O interstitial defect in a low-density amorphous InGaZnO4 network (4.75 g cm⁻³), at a site where it rests at charge 0 as a peroxide ion, with O bonded to Zn at 1.96 Å, Ga at 2.13 Å, and O bonded to Zn at 2.02 Å, In at 2.16 Å / HSE06 (relaxed in HSE06) (remark: a learned potential made the glass; not checked against measurements, and a related check on crystals missed; the RPA puts such levels lower in energy; one site in one model) / transition level below conduction band (0/-2): 0.97 eV
SiMe3(NMe2) adsorbed on Si(111), with one Cl on each top Si atom, coverage 0.87 per nm², intact / RPBE-D3//r2SCAN+rVV10 (remark: not checked against measurements) / adsorption energy (negative if bound): -0.43 eV
reaction IrO(cod)* → Ir(cod)* + O* on Ir(211), cod: 1,5-cyclooctadiene / harmonic transition-state theory on optB88-vdW//rev-vdW-DF2 (remark: the same calculation in rev-vdW-DF2 missed its lab check on barriers) / log10 of the forward rate constant in s⁻¹ (200 °C): 10.8 / log10 of the forward rate constant in s⁻¹ (300 °C): 11.3 / log10 of the forward rate constant in s⁻¹ (400 °C): 11.6 / log10 of the backward rate constant in s⁻¹ (300 °C, per site at unit coverages): 3.9
Cu3Au (Pm-3m), (111) coherent twin boundary, 2% biaxial tensile strain in the plane / DFT (r2SCAN) (remark: rough) / expansion normal to the fault: 0.00 Å
(21-30)-oriented 180° domain wall in MgSe with the wurtzite structure, kinked IDB*, kink spacing 2½ cells, migrating by kink motion, +3% biaxial strain perpendicular to the polar axis / r2SCAN+rVV10 (remark: this method missed its lab check) / expansion across the wall: 7 pm
gas-phase dissociative ionization e⁻ + AlCl2(OSiMe3) → AlCl2⁺ + OSiMe3 + 2 e⁻ / r2SCAN-D4//ωB97X-D3(BJ) (remark: not checked against measurements) / thermochemical threshold energy at 0 K: 13.39 eV
α-cristobalite SiO2(101) terminated by 4.9 non-geminal single silanol groups per nm², reaction O-WF5* + NH3 → O-WF4(NH2)* + HF (co-reactant's ligand exchange; following O-H* + WF6 → O-WF5* + HF; the grafted W is bonded to one O of the surface), 1.63 nm² simulation cell / RPBE//r2SCAN+rVV10 (remark: r2SCAN+rVV10 missed its lab check on barriers; a higher saddle may lie on the way; a lower path may exist) / activation barrier (from the adsorbed state): 0.89 eV / transition-state energy (relative to the separated reactants): 0.85 eV / reverse barrier (from an intermediate): 0.29 eV
gas-phase dissociative ionization e⁻ + SnMe3(SMe) → SnMe3⁺ + SMe + 2 e⁻ / ωB97M-V//ωB97X-D3(BJ) (remark: not checked against measurements) / thermochemical threshold energy at 0 K: 9.38 eV
bare Cu(111) slab, reaction RuO4 → RuO3* + O* at a full inhibitor layer of ethanol (bound by EtOH → C2H5O* + ½ H2; 4.7 per nm²), less one molecule per cell,, surface cell area 1.48 nm², p = 10 Pa / transition-state theory on optB88-vdW//r2SCAN+rVV10 (remark: not checked against measurements; an unconfirmed saddle; its electronic state is in doubt; the inhibitors move aside, over an unknown barrier; with estimated vibrations) / Arrhenius activation energy of the reaction from the adsorbed state (250 °C): 0.58 eV / log10 of the rate constant of the reaction from the adsorbed state in s⁻¹ (250 °C): 7.6 / log10 of the reverse rate constant in s⁻¹ (250 °C): 9.6 / log10 of the forward rate per site in s⁻¹, ignoring the reverse reaction (250 °C): 4.3
gas-phase abstraction pathway from AlCl3 + H to AlCl2 + HCl / ωB97M-V//ωB97X-D3(BJ) / reaction enthalpy at 298 K: 58.1 kJ/mol / Gibbs energy of reaction at 100 °C and 1 bar: 39.9 kJ/mol / Gibbs energy of reaction at 200 °C and 1 bar: 35.4 kJ/mol / Gibbs energy of reaction at 300 °C and 1 bar: 31.1 kJ/mol / Gibbs energy of reaction at 400 °C and 1 bar: 27.0 kJ/mol
reaction Cu(cyclo[CH2CH2CHCHCH2CHCHCH])(hfac)* → Cu(hfac)* + cyclo[CH2CH2CHCHCH2CHCHCH]* on Al-terminated θ-CuAl2(001), hfac: hexafluoroacetylacetonate / harmonic transition-state theory on optB88-vdW//rev-vdW-DF2 (remark: the same calculation in rev-vdW-DF2 missed its lab check on barriers; a pose with a barely broken bond is lower; the saddle has no imaginary mode on a rigid slab; further bonds break past the saddle) / log10 of the forward rate constant in s⁻¹ (200 °C): 1.3 / log10 of the forward rate constant in s⁻¹ (300 °C): 3.4 / log10 of the forward rate constant in s⁻¹ (400 °C): 4.9
reaction Ru(C2H5)Cp(CO)2* + O* → Ru(CH3CH)Cp(CO)2* + OH* on Ru(0001) precovered with 5.0 O per nm², periodic surface cell of 1.59 square nanometres / optB88-vdW//rev-vdW-DF2 (remark: the same calculation in rev-vdW-DF2 missed its lab check on clean surfaces' barriers; the clean surface's cell may differ in width) / energy of the transition state less that on the clean surface, both relative to the gas: 0.96 eV
the gas-phase dissociative electron attachment e⁻ + CF3OCF3 → CF3O⁻ + CF3, parent molecule: bis(trifluoromethyl) ether / ωB97M-V//ωB97X-D3(BJ) (remark: not checked against measurements) / thermochemical threshold energy at 0 K: 0.13 eV
amorphous 1:1:2 indium-gallium-zinc oxide, Zn atom (bonded to 5 O at 1.92 to 2.23 Å), melt-quench model no. 2, without defects / HSE06 on r2SCAN geometries (remark: such values missed their lab check; a learned potential made the glass) / quadrupole coupling C_Q of ⁶⁷Zn: -18.7 MHz
polar orthorhombic (Pca21) HfO2, (011) film, biaxial strain ε = -3%, uniform switching, tetragonal pathway / DFT (PBEsol) (remark: not checked against measurements) / switching barrier: 62.1 meV per formula unit / spontaneous polarization (half the charge switched along c): 60.0 μC/cm²
interstitial O2 molecule in a-InGaZnO of composition In:Ga:Zn = 1:4:1, charge -2, as a peroxide ion, with O bonded to Zn at 2.07 Å, Ga at 2.16 Å, and O bonded to Zn at 2.04 Å, Zn at 2.19 Å, In at 2.35 Å / DFT (r2SCAN) (remark: a learned potential made the glass) / O-O bond length: 1.492 Å / highest harmonic wavenumber of the defect's atoms, with the host held: 832 cm-1 / mean Bader charge of that O: -0.71 e